Simulation summary

When atomic I adsorbed on Si-terminated MnP-type RhSi(011) (axes b < a < c) precovered with 10.1 F per nm² (1.58 nm² cell) is calculated with rev-vdW-DF2 (remark: the surface itself rearranges; an adsorbed state may be short-lived; the layer has a lower arrangement that the search missed; may include a further rebuilding of the surface), the minimum adsorbate–surface I–Rh distance is 2.67 Å.